Simulation summary

TASK on r2SCAN geometries run on rutile GeO2 (P42/mnm) with Mo on 2.08% of the Ge sites (7.5×10²⁰ cm⁻³), periodic array of neutral dopants, at the undoped r2SCAN lattice, no spin-orbit coupling (remark: not checked against measurements) finished: calculated second-lowest majority-spin in-gap impurity band, mean energy above the VBM = 2.25 eV, calculated bottom of the second-lowest majority-spin impurity band in the gap above the valence band edge = 2.25 eV, calculated maximum energy of the second-lowest majority-spin in-gap impurity band above the VBM = 2.26 eV, occupation of the second-lowest majority-spin in-gap impurity band = 100 %, Mo-projected weight of the second-lowest majority-spin impurity band within the bandgap = 71 %, projection of the second-lowest majority-spin in-gap impurity band onto the atoms adjacent to Mo = 21 %
TASK on r2SCAN geometries run on heavily doped Si (Fd-3m) with Mn substituting for 1.56% of the host atoms (7.7×10²⁰ cm⁻³), without spin-orbit coupling, r2SCAN cell size and shape kept as before doping, periodically spaced neutral dopants, local point group -43m (remark: not checked against measurements; its carriers are neither clearly free nor bound; the valence band edge is ill-defined) finished: calculated second-lowest majority-spin in-gap impurity band, mean energy above the VBM = 0.42 eV, calculated bottom of the second-lowest majority-spin impurity band in the gap above the valence band edge = 0.21 eV, calculated maximum energy of the second-lowest majority-spin in-gap impurity band above the VBM = 0.69 eV, occupation of the second-lowest majority-spin in-gap impurity band = 6 %, Mn-projected weight of the second-lowest majority-spin impurity band within the bandgap = 25 %, projection of the second-lowest majority-spin in-gap impurity band onto the atoms adjacent to Mn = 27 %